Simulation summary

crystal, space group, functional, result
CoSn8, P-62m, r²SCAN, imaginary part of the interband dielectric function at 0.5 eV 69; imaginary part of the interband dielectric function at 0.75 eV 73; imaginary part of the interband dielectric function at 1 eV 82; imaginary part of the interband dielectric function at 1.25 eV 81; imaginary part of the interband dielectric function at 1.5 eV 64; imaginary part of the interband dielectric function at 2 eV 37
tetragonal CaRu₂Sn₂B, "P4/mmm, #123", r²SCAN, imaginary part of the interband dielectric function at 3 eV 15; imaginary part of the interband dielectric function at 5 eV 9.8